We ran LDA on NaCl-type cadmium sulfide (starting from the Pmmn structure) and found that its E − E_ZB is 70.77 meV/atom. When wurtzite boron arsenide (space group P63mc, #186) is calculated with GFN1-xTB (tight binding), the E − E_ZB is 16.85 meV/atom. When GaP (space group R-3m) is calculated with GFN1-xTB (tight binding), the E − E_ZB is 151.1 meV/atom. When cinnabar-type mercury selenide is calculated with LDA (remark: doubtful: it includes the strain energy of another functional's geometry), the E − E_ZB is 12.28 meV/atom.